When B2 WMo (space group Pm-3m) is calculated with HSE06 hybrid DFT (remark: doubtful: it includes the strain energy of another functional's geometry), the energy difference ΔE with respect to the Cmmm phase is -7.63 meV atom⁻¹.